Computed values

| Formula | Space group | Theory | Elastic constant C11 [GPa] | Elastic constant C12 [GPa] | Elastic constant C13 [GPa] | Elastic constant C33 [GPa] | Elastic constant C44 [GPa] | Elastic constant C66 [GPa] |
|---|---|---|---|---|---|---|---|---|
| SrLa3Co8P8 | P4/mmm | DFT (r2SCAN) | 230 | 35.3 | 92.5 | 122 | 64.7 | 72.6 |